Simulation summary

crystal  symmetry  theory  tuned fraction of short-range exact exchange [%]  spread of the WF selected for tuning [Å²]
ZrBrCl  P-3m1  an optimally tuned hybrid (PBE-based)  7.9  6.71
ZrS2Cl2  P-1  an optimally tuned hybrid (PBE-based)  27.0  2.20